TaWCN (Pmm2), Se substituting for C, 1 in 8 by DFT-PBE → near-Fermi-level density of states (DOS, window half-width ≈ 0.4 eV) 0.135 states/eV per atom
rhombohedral Ag₂Al₅ (R3̄m, No. 166), neutral silver self-interstitial, periodic cell with 28 atoms by SCAN → near-Fermi-level density of states (DOS, window half-width ≈ 0.4 eV) 0.320 states/eV per atom
orthorhombic Re₂AlB₂ (Cmmm, No. 65), neutral interstitial carbon, periodic cell with 25 atoms by DFT-PBEsol → near-Fermi-level density of states (DOS, window half-width ≈ 0.4 eV) 0.350 states/eV per atom
tetragonal Mo₃B₂ (P4/mbm, No. 127), neutral interstitial hydrogen, periodic cell with 30 atoms by optB86b-vdW → near-Fermi-level density of states (DOS, window half-width ≈ 0.4 eV) 0.522 states/eV per atom
hexagonal NbWTe₄ (P6̄m2, No. 187), substitutional iodine on the tellurium site (next to 3 W), 6.25% I doping by rev-vdW-DF2 → near-Fermi-level density of states (DOS, window half-width ≈ 0.4 eV) 0.487 states/eV per atom
WMoP2As2 (P1) by SCAN → near-Fermi-level density of states (DOS, window half-width ≈ 0.4 eV) 0.179 states/eV per atom
orthorhombic SnGe₃ (Fmm2, No. 42) by PW91 → near-Fermi-level density of states (DOS, window half-width ≈ 0.4 eV) 0.117 states/eV per atom
tetragonal FeCo₂PtNi₄ (P4̄m2, No. 115), neutral platinum-on-iron antisite, periodic cell with 32 atoms by r2SCAN+rVV10 → near-Fermi-level density of states (DOS, window half-width ≈ 0.4 eV) 0.829 states/eV per atom, spin polarization near the Fermi level -65.04 %, net μ_spin per cell 37.49 Bohr magnetons, maximum atom-resolved spin moment 2.990 Bohr magnetons
orthorhombic In₃AlN₂P₂ (Cmm2, No. 35) by DFT-PBEsol (remark: doubtful) → near-Fermi-level density of states (DOS, window half-width ≈ 0.4 eV) 0.082 states/eV per atom
BiSi3 (Im-3m) by DFT-PBEsol → near-Fermi-level density of states (DOS, window half-width ≈ 0.4 eV) 0.480 states/eV per atom, ΔE_mix vs. Pm3̄m Si and Pm3̄m Bi 296.2 meV/atom
O1-CoO2 (P-3m1) by r2SCAN+D3(BJ) → near-Fermi-level density of states (DOS, window half-width ≈ 0.4 eV) 0.676 states/eV per atom, spin polarization near the Fermi level -80.41 %, maximum atom-resolved spin moment 0.696 Bohr magnetons
tetragonal LaBC (I4mm, No. 107), substitutional calcium on the lanthanum site, 1 in every 8 substituted by DFT-PBEsol → near-Fermi-level density of states (DOS, window half-width ≈ 0.4 eV) 0.431 states/eV per atom
Zr2Ti2CN3 (R3m), neutral N vacancy (next to 3 Ti and 3 Zr), 32-atom cell by DFT-r2SCAN → near-Fermi-level density of states (DOS, window half-width ≈ 0.4 eV) 0.336 states/eV per atom
trigonal GeSe₂ (germanium diselenide) (P3̄m1, No. 164) by rev-vdW-DF2 (remark: doubtful) → near-Fermi-level density of states (DOS, window half-width ≈ 0.4 eV) 0.334 states/eV per atom
Na (Im-3m) by DFT-r2SCAN → near-Fermi-level density of states (DOS, window half-width ≈ 0.4 eV) 0.446 states/eV per atom
hexagonal TaAl₅ (P6₃22, No. 182) by DFT (LDA) → near-Fermi-level density of states (DOS, window half-width ≈ 0.4 eV) 0.476 states/eV per atom